First-principles data

When the neutral V_Se defect (site 2 of 4) in MgHgSe2 (space group P1, no. 1) (32-atom cell, chemical potentials of the pure elements) is calculated with r2SCAN, the defect formation energy is 1.67 eV.

We ran vdW-DF3-opt1 on the neutral Cu_i defect in Cu3TeS3F (space group R3m, no. 160) (32-atom cell, chemical potentials of the pure elements) (remark: doubtful: it includes the strain energy of another functional's geometry) and found that its defect formation energy is 0.71 eV.

When the neutral As_Sb defect (site 3 of 3) in Al7As4Sb3 (space group Cm, no. 8) (28-atom cell, chemical potentials of the pure elements) is calculated with rSCAN (remark: doubtful: it includes the strain energy of another functional's geometry), the defect formation energy is -0.74 eV.

We ran rev-vdW-DF2 on the neutral O_i defect in O2I (space group P21/c, no. 14) (24-atom supercell, O-rich conditions) (remark: doubtful: it includes the strain energy of another functional's geometry) and found that its defect formation energy is 0.24 eV.

We ran r2SCAN on the neutral v_Pd defect (14-fold site) in V3Pd4 (space group P6/mmm, no. 191) (28-atom supercell, Pd-rich conditions) and found that its defect formation energy is 2.15 eV.

When the neutral H_i defect in body-centered tetragonal NbO2 (space group I41/a, no. 88) (48-atom supercell, O-rich conditions) is calculated with PBEsol, the defect formation energy is 0.51 eV.

We ran PBEsol on the neutral H_i defect in Ba3RuCu2O9 (space group P-3m1, no. 164) (30-atom cell, chemical potentials of the pure elements) (remark: doubtful) and found that its defect formation energy is -1.06 eV.

When the neutral Rh_Zn defect in Sr2Rh3Zn (space group R-3m, no. 166) (24-atom cell, chemical potentials of the pure elements) is calculated with PBEsol, the defect formation energy is 0.28 eV.

When the neutral V_As defect (site 1 of 4) in Ga2PAs (space group P1, no. 1) (32-atom cell, chemical potentials of the pure elements) is calculated with PBEsol, the defect formation energy is 3.25 eV.

When the neutral V_Te defect (site 1 of 4) in MgCd5Te6 (space group R3, no. 146) (24-atom cell, chemical potentials of the pure elements) is calculated with r2SCAN+D3(BJ), the defect formation energy is 3.02 eV.

We ran LAK on the neutral Pt_Si defect (8-fold site) in Mg2Pt4AlSi3 (space group P-4m2, no. 115) (40-atom cell, chemical potentials of the pure elements) (remark: doubtful: it includes the strain energy of another functional's geometry) and found that its defect formation energy is -1.39 eV.

When the neutral Ag_Se defect (site 1 of 2) in RbAg3Se2 (space group C2/m, no. 12) (36-atom cell, chemical potentials of the pure elements) is calculated with PBEsol, the defect formation energy is 2.07 eV.

When the neutral Ca_Co defect in CaCoAsO4F (space group C2/c, no. 15) (32-atom cell, chemical potentials of the pure elements) is calculated with r2SCAN+rVV10, the defect formation energy is -4.59 eV.

When a neutral Te vacancy in TeSe2 (space group C2) (24-atom cell, Te-rich) is calculated with rVV10, the defect formation energy is 1.34 eV.

We ran r2SCAN+SOC on a neutral Ga vacancy (6-fold site) in Ba4Ga2O (space group P21/m) (28-atom cell, from the pure elements) (remark: doubtful: it includes the strain energy of another functional's geometry) and found that its defect formation energy is 1.20 eV.

When the neutral Ga_Al defect (site 1 of 4) in Ga2Al4P3As3 (space group Pm, no. 6) (24-atom cell, chemical potentials of the pure elements) is calculated with PBEsol, the defect formation energy is 0.32 eV.